When polar orthorhombic (Pca21) ZrO2 with 12.5% Ce on the cation sites, the dopants filling adjacent cation planes in turn, normal to the b axis (no applied stress, Zr28Ce4O64 model cell, single-domain crystal, axis convention: 1 the longest axis, 3 parallel to P on the fluorite-referenced branch) is calculated with DFT-PBEsol (remark: not checked against measurements), the piezoelectric charge coefficient (d33) is -3.7 pm/V, the piezoelectric charge coefficient (d31) is -0.8 pm/V, the piezoelectric charge coefficient (d32) is -2.3 pm/V, the piezoelectric charge coefficient (d15) is -2.0 pm/V, the piezoelectric charge coefficient (d24) is 10.9 pm/V and the thin-film piezoelectric coefficient d33,f along c, substrate-clamped is -4.81 pm/V.
We ran DFT-PBEsol on In/Y co-substituted wurtzite AlN with cation-site fractions of 8.33% In and 8.33% Y (zero stress, one Al40In4Y4N48 special quasirandom structure (SQS), single-domain) (remark: the same calculation in r2SCAN+rVV10 missed its lab check) and found that its piezoelectric charge coefficient (d33) is 7.8 pm/V, its piezoelectric charge coefficient (d31) is -3.3 pm/V, its piezoelectric charge coefficient (d15) is -4.3 pm/V and its thin-film piezoelectric coefficient d33,f along c, substrate-clamped is 5.34 pm/V.